Simulation summary

When the reaction [CH3O3S]* + Ru(EtCp)2 → EtCp* + [CH3O3S]Ru(EtCp) (Ru(EtCp)2 = bis(ethylcyclopentadienyl)ruthenium) at a full inhibitor layer of methanesulfonic acid (bound by MeSO3H + OH* → CH3SO3* + H2O; 3.4 per nm²), less one molecule per cell, on amorphous SiO2 with 4.1×10¹⁴ OH/cm² (supercell area of 1.45 nm²) is calculated with ωB97M-V//r2SCAN+rVV10 (remark: not checked against measurements; from a constrained structure, not a true saddle; one patch of a glass that a learned potential made; the constraint may raise the top; the slab has a lower form), the transition-state energy (relative to the separated reactants) is 2.97 eV and the activation barrier (from the adsorbed state) is 3.94 eV.
When the reaction Ru(tmm)(CO)3 → Ru(tmm)(CO)2* + CO* (Ru(tmm)(CO)3 = tricarbonyl(trimethylenemethane)ruthenium) at a full inhibitor layer of N,N-dimethylaniline (bound by PhNMe2 → C8H10N* + ½ H2; 1.9 per nm²) on bare Ru(0001) (1.57 nm² cell) is calculated with optB88-vdW//r2SCAN+rVV10 (remark: not checked against measurements; the inhibitors move aside, over an unknown barrier; the top may be a constrained point on the way into the layer), the transition-state energy (relative to the separated reactants) is 0.77 eV and the shift of the transition-state energy by the inhibitor (inhibited less uninhibited surface, each at its best site) is 3.92 eV.